Simulation summary

When diffusion of the interstitial H along the coincidence interface of Al3Sc(111) with Ti(0001) (matched at 1:4 surface cells, rotated by 0°, Ti strained by -1.6% and -1.6%) is calculated with DFT-PBEsol (remark: the same calculation in r2SCAN missed its lab check; an idealized interface), the segregation energy relative to the same defect in bulk Al3Sc (negative = favourable) is -1.34 eV.
We ran DD-RSH-CAM on Cd on Ti's site in tetragonal BaTiO3 [P4mm] (remark: the perfect host is probably unstable at 0 K; set by a bond between the host's own atoms, which hardly bind the guest) and found that its (2-/0) level relative to the valence band maximum is 1.11 eV and its (2-/0) level's depth below the conduction band minimum is 3.20 eV.
We ran DFT-PBEsol on diffusion of the Ir self-interstitial along the coincidence interface of IrAl(110) with O-terminated α-quartz SiO2(0001) (matched at 10:6 surface cells, rotated by 0°, SiO2 strained by 1.4% and -0.6%) (remark: the same calculation in r2SCAN missed its lab check; an idealized interface; metastable, as the host can rebuild around the defect) and found that its migration barrier E_m, [001] direction is 1.64 eV, its migration barrier E_m, [1-10] direction is 1.64 eV, its lowest-direction migration energy relative to bulk is 1.03 eV and its migration barrier in the easiest direction minus the bulk's, plus the segregation energy is -5.43 eV.
When a Zn atom (neighbours O at 1.89, 2.00 and 2.07 Å; H at 1.56 Å; nearest metal Zn at 2.71 Å; 1.56 Å from the defect) at an O vacancy holding one H (charge -1; as H on metal; the missing O was bonded to 2 In and 1 Zn; nearest metals In at 1.8 Å, In at 1.9 Å, Zn at 2.2 Å, Ga at 3.3 Å and Zn at 3.5 Å) in a-InGaZnO4 obtained at a quenching rate of 3 K ps⁻¹ is calculated with r2SCAN ΔSCF (remark: not checked against measurements; a learned potential made the glass; it may ionize in a larger cell; metals trap two of the electrons, and in HSE06 such forms are almost never as stable as charge +1; without the cell's charged background, about 0.2 eV higher per unit of positive charge), the Zn 2p core-level shift (CLS) from the mean Zn binding energy in the pristine film is 0.09 eV.
When Cd on Al's site in zinc-blende AlP [F-43m] is calculated with r2SCAN with HSE06 band edges (remark: a further charge may be stable; this method missed its lab check), the highest stable charge state is 0.00 e and the lowest thermodynamically stable charge state is -1 e.
We ran DFT-PBEsol on the band of the bend of CH bonded to two C and Ru (the 7th highest in wavenumber of 8 such; one mode per cell) at the reacting site after the step Ru(chd)(CO)3 → Ru(chd)(CO)2* + CO (chd = 1,3-cyclohexadiene) on SiO2(101) (α-cristobalite, 4.9 single silanols/nm²) (1.6 nm² cell) (remark: not checked against measurements; the product may have lower forms) and found that its infrared band strength per cell for out-of-plane polarisation is 0.3 km/mol.
When hydrogen in an interstitial position paired with a tin atom occupying a germanium lattice site in zinc-blende SiGe (an ordered alloy, charge 0, spin 1/2, about C3v symmetry, nucleus: Si with 4 Ge at 2.40 to 2.41 Å and 1 H at 2.53 Å, 5.93 Å from the atom with the most spin, mean of 3 alike) is calculated with DD-PBE0 on HSE06 geometries (remark: this charge is never the stable one; sensitive to the k-mesh), the site spin magnetisation (Voronoi-cell integration) is 0.022 electrons.
We ran DFT-r2SCAN on HfO2:Be (Pca2₁, 3.12% cation-site substitution, 1.56% of O sites vacant for charge balance) (clamped to the polar phase's (001) plane at 0% biaxial strain, in its own lowest orientation, one quasi-random Hf31BeO63 cell) (remark: not checked against measurements) and found that its relative energy (polar Pca2_1 film = 0) is 0.0 meV per formula unit.
We ran PBEsol ΔSCF on r2SCAN+rVV10 geometries on a surface Si atom (bonded to F and 2 Si, and to F of the adsorbate; 1.5 Å below the adsorbate-free surface's top heavy atom; one of 2 alike) beside reacted SF6 (split into F4S (with no bond to the surface) and 2 × F (on Si)) on fluorine-passivated Si(100)-2×1 surface with a single F on every dimer atom (coverage 0.85 per nm²) (remark: its lab check passed, but had no case like this; other products may be lower) and found that its Si 2p3/2 core ionization energy (relative to the vacuum level of the surface with no adsorbate, calibrated using one experimental peak) is 107.62 eV and its ΔBE(Si 2p3/2) vs. the substrate peak is 1.99 eV.
When a silver atom occupying a beryllium lattice site in wurtzite beryllium monoxide [#186] is calculated with G0W0@r2SCAN + r2SCAN relaxation energies (remark: less sure for a partly filled d or f shell; the host's gap may be too narrow; not converged with the cell's size; not checked against measurements), the (0/+) level relative to the valence band maximum is 2.40 eV and the (-/0) level relative to the valence band maximum is 3.66 eV.
When a bismuth atom occupying a zinc lattice site in zinc telluride (ZnTe) (in its lowest form at each charge) is calculated with DFT-HSE06 (remark: not checked against measurements), the formation enthalpy change ΔH_f of the defect (q = +1, E_F = E_VBM) at -1.5% hydrostatic volumetric strain is 144 meV, the formation enthalpy change ΔH_f of the defect (q = +1, E_F = E_VBM) at +1.5% hydrostatic volumetric strain is -138 meV, the formation energy shift for q = +1 at E_F = E_V under -2% in-plane biaxial strain on (001), energetically preferred orientation is 230 meV, the formation energy shift for q = +1 at E_F = E_V under +2% in-plane biaxial strain on (001), energetically preferred orientation is -80 meV, the formation energy at -1% strain under [110] uniaxial stress relative to the unstrained crystal, charge state +1, energetically most favourable orientation, Fermi level at the valence band maximum is 88 meV and the formation energy at +1% strain under [110] uniaxial stress relative to the unstrained crystal, charge state +1, energetically most favourable orientation, Fermi level at the valence band maximum is -21 meV.
We ran PBEsol on HSE06 geometries on an iron atom occupying a gallium lattice site paired with a boron atom occupying a gallium lattice site in gallium mononitride (GaN) (charge -1, spin 2, about C1 symmetry, nucleus: B with 4 N at 1.59 to 1.70 Å, part of the defect, 3.13 Å from the atom with the most spin) and found that its ¹¹B Fermi contact term A_iso is 0.47 MHz, its A_dip(¹¹B) (A∥ = A_iso + 2A_dip) is 0.75 MHz, its ¹¹B quadrupolar coupling constant C_Q is -0.66 MHz and its site spin magnetisation (Voronoi-cell integration) is 0.006 electrons.
When an isolated slab with 6 metal-atom layers built from bulk P21/c HfO2 in the (-111) orientation (with 2 H2O taken up on each face, doped with 1 Ti for Hf per 44 Å² cell, dopants in the second cation layer) is calculated with r2SCAN+rVV10 (remark: not checked against measurements), the mean effective coordination number (ECoN) of Ti is 6.0, the average Ti bond length is 2.017 Å, the average Bader charge on the titanium atoms is 2.35 e and the mean bond-vector change far from the dopant atoms is 0.01 Å.
When Zn on Al's site next to interstitial H in wurtzite AlN [P63mc] (net spin 1 μB at charge +1 and 0 μB at charge 0) is calculated with DFT-HSE06 (remark: from an extrapolated curve; such values missed their lab check), the Franck–Condon relaxation energy in charge state +1 after a vertical transition from charge state 0 is 0.47 eV and the electron–phonon coupling strength (Huang–Rhys factor) in charge state +1, from the geometry of charge state 0 is 8.9.
We ran r2SCAN on HSE06 geometries on a beryllium atom occupying a silicon lattice site in 4H-carborundum [#186] (4H polytype, charge -1, spin 1/2, on the hexagonal site of Si, about Cs symmetry, nucleus: C with 4 Si at 1.89 to 1.90 Å, 2.95 Å from the atom with the most spin, mean of 2 alike) and found that its site spin magnetisation (Voronoi-cell integration) is 0.051 electrons.
We ran RPBE + transition-state theory with a kT/h prefactor on a regular In-O bond near the interface of Al2O3 on cation-terminated In0.5Ga0.5As(001) (0.5 Å into the amorphous Al2O3 from interface 1, the upper cation-terminated (001) face of In0.5Ga0.5As against Al2O3, total charge 0, reaction: among the atoms of In-O + H2, a step that breaks As-In, As-In, Ga-O, In-O and H-H and forms In-O, In-O, Ga-H and O-H) (remark: one path at one site in one model; a more direct path may be much lower; not checked against measurements) and found that its log₁₀ of the forward reaction rate (s⁻¹) including zero-point energy at 125 °C is 7.3 and its log₁₀ of the forward reaction rate (s⁻¹) including zero-point energy at 400 °C is 9.8.
When hydrogen in an interstitial position paired with a gallium atom occupying a tin lattice site in rutile tin(IV) oxide [#136] (charge +1, spin 1/2, about C1 symmetry, nucleus: Sn with 6 O at 2.06 to 2.07 Å, 4.77 Å from the atom with the most spin) is calculated with r2SCAN on HSE06 geometries, the site spin magnetisation (Voronoi-cell integration) is 0.000 electrons.
We ran r2SCAN on PBEsol geometries on W randomly substituted for Ni in nickel disilicide (NiSi2) [#225] (12.1 per 100 lattice sites, or 36% of the Ni sites) (remark: many defects may have changed form on relaxing; a cell changed shape, which a film might not allow; not fully relaxed) and found that its density of states at the Fermi level is 0.26 states/(eV atom).
When a nitrogen-site vacancy paired with a silicon atom occupying a boron lattice site in cubic boron nitride (in its lowest form at each charge) is calculated with DFT-r2SCAN (remark: not checked against measurements), the P_min (q = +2, E_F at VBM), lowest principal value of the elastic dipole tensor P_ij (P > 0 for expansion) is 2.5 eV, the P_2 (principal elastic dipole components ordered P_1 ≤ P_2 ≤ P_3, positive = expansive), q = +2, E_F = E_VBM is 17.5 eV and the highest principal component of the elastic dipole tensor, P_max (charge state +2, Fermi level at the valence band maximum, positive for expansion of the host) is 17.5 eV.
We ran PBEsol on HSE06 geometries on Co on Zr's site in monoclinic ZrO2 [P21/c] (charge +1, spin 2, about C1 symmetry, nucleus: Zr with 7 O at 2.04 to 2.28 Å, 3.15 Å from the atom with the most spin) (remark: hardly checked against measurements for such a metal; a lower, rearranged state exists; the ground state is unsure; another electronic state than HSE06's; the isotropic part is numerically unsure by about 3 MHz; the isotropic part lacks core polarization) and found that its isotropic ⁹¹Zr HFCC is -2.45 MHz.
When a free-standing (111) slab of polar orthorhombic (Pca21) HfO2 with 3 cation layers (polar axis c, 1×2 cell, with 1 × (O²⁻ added on the positive face and O²⁻ taken off on the negative face) per 90 Å² cell) is calculated with PBEsol on r2SCAN+rVV10 geometries (remark: not checked against measurements), the reaction energy per pair of charges placed on the surfaces, relative to the clean slab (negative if favourable) is -0.327 eV and the E_vac at the face with positive polarisation charge referenced to E_vac at the face with negative polarisation charge is 0.16 eV.
We ran DD-RSH-CAM on interstitial F in luzonite Ga3AlAs4 [P-43m] (an ordered alloy) (remark: a lower state may be missing; this method missed its lab check) and found that its highest stable charge state is 1 e and its lowest thermodynamically stable charge state is -1 e.
We ran r2SCAN with a full core hole on an O atom (neighbours Ga at 2.00 Å (which has 5 O), In at 2.11 Å (6 O), In at 2.16 Å (6 O), In at 2.21 Å (5 O)) in non-crystalline In-Ga oxide of metal composition In:Ga = 2:1 (defect-free, quenched sample 7, 1 eV broadening, energy scale calibrated to ZnO's measured peak) (remark: such values missed their lab check; a learned potential made the glass) and found that its rising-edge energy at 0.25 Mb in the O K-edge absorption spectrum is 531.77 eV, its O K-edge XAS centroid (528–548 eV) is 538.84 eV, its O K-edge XAS peak position (1st of 3 peaks) is 533.9 eV, its energy of the 2nd of 3 peaks in the O K-edge XANES is 537.3 eV and its O K-edge XANES peak position (peak 3 of 3) is 540.1 eV.
We ran rev-vdW-DF2 on the H/Ru(10-10) penetration TS (the most weakly bound atom of an adsorbed layer of 10.1 H atoms/nm² (7 per cell), with the others left on the surface, between its most stable site on the surface and that up to 2.15 Å deep) and found that its maximum host-atom displacement induced by all H atoms in the cell is 0.27 Å and its total strain energy of the substrate in the simulation cell, arising from all its H atoms is 0.58 eV.
We ran PBE0-D3(BJ)//ωB97X-D3(BJ) on the gas-phase ligand exchange Cu(hfac)(cod) + BH3 → CuH(cod) + BH2OC(CF3)(CHC(CF3)(O)) (cod: 1,5-cyclooctadiene, hfac: hexafluoroacetylacetonate) (remark: not checked against measurements) and found that its enthalpy of the singlet transition state for step 2 of 2 relative to the separated reactants at 298 K is 77.3 kJ mol⁻¹.
We ran r2SCAN+rVV10 on a single Y adatom on bare β-Si3N4(0001) (remark: this method missed its lab check on metal adatoms; the adatom is metastable, as it's lower once it enters or rearranges the surface; the surface is metastable, as it has a lower form) and found that its atomic adsorption energy with respect to the isolated atom (negative means binding) is -7.765 eV.
We ran DD-RSH-CAM on a silicon atom occupying an aluminum lattice site in Ga3AlP4 [#215] (an ordered alloy) (remark: this method missed its lab check) and found that its highest stable charge state is 1 e and its lowest thermodynamically stable charge state is 0.00 e.
When an antiparallel bilayer of CdI2-type ZnCl2 on PtS2 midway between AbC AcB and AbC BaC stacking (sites lettered from the bottom, anions in capitals, strained to a common lattice) is calculated with optB86b-vdW (remark: not checked against measurements), the energy difference relative to the AbC AcB stacking configuration is 13.03 meV per unit cell, the d_int (distance between the layers' facing atomic planes) is 3.153 Å and the out-of-plane potential difference (top minus bottom, in vacuum) is 148.3 mV.
When the reaction Si3H8* → SiH3SiH2* + SiH3* on Si-terminated IrSi(011) (axes b < a < c) precovered with 2.5 CH2CHCH2 per nm² (1.57 nm² cell) is calculated with optB88-vdW//rev-vdW-DF2 (remark: the same calculation in rev-vdW-DF2 missed its lab check on clean surfaces' barriers; it may split as it lands; the layer rearranges into a higher form than its reference, and a lower one may exist; the path may rise further; only an estimate, as no saddle converged; further bonds break past the saddle), the activation energy (E_a) relative to the adsorbed reactant state is 1.08 eV.
We ran DFT-HSE06 on a V_O–H complex near the Al2O3/Al0.25Ga0.75N(0001) interface (0.8 Å into the amorphous Al2O3 from interface 1, the Ga face, (0001), of Al0.25Ga0.75N against Al2O3) (remark: one site in one model; the passivant doesn't stay bonded at the defect) and found that its net spin magnetic moment in charge state +3 is 0.00 Bohr magnetons, its nearest-neighbour distance of the H atom (H–O), q = +3 is 0.967 Å and its IAO-based partial atomic charge on H at total charge +3 is 0.40 e.
When an O atom (bonded to 3 Co of the surface) of the adsorbed product of the step OMe* → O* + CH3* (earlier: OMe is adsorbed alone) on pristine Co(0001) (coverage 1.19 per nm²) is calculated with r2SCAN ΔSCF on r2SCAN+rVV10 geometries (remark: not checked against measurements; the product may have lower forms), the core-level O 1s binding-energy shift (relative to O bonded to H and C in gaseous MeOH, after adding the adsorbate-free surface's work function) is -4.97 eV, the initial-state part of the O 1s shift (relative to O bonded to H and C in gaseous MeOH, after adding the adsorbate-free surface's work function) is 0.74 eV and the final-state (screening) part of the O 1s shift (relative to O bonded to H and C in gaseous MeOH, after adding the adsorbate-free surface's work function) is -5.71 eV.
We ran DFT-HSE06 on an N vacancy near the interface of SiO2 on Si3N4 (model 2) (1.2 Å into the amorphous Si3N4 from interface 2, at a site bonded to 3 Si) (remark: one site in one model; a metastable level; the defect moves or rebonds away from this site; this method missed its lab check; includes rebonding) and found that its charge transition level above the a-Si3N4 VBM for 0 → +1, at the fixed geometry of the initial charge state is 0.66 eV, its energy gained by relaxing the defect in charge state +1 from the geometry of charge state 0 is 2.26 eV and its mass-weighted structural difference between the equilibrium geometries in charge states +1 and 0 is 12.8 amu^½ Å.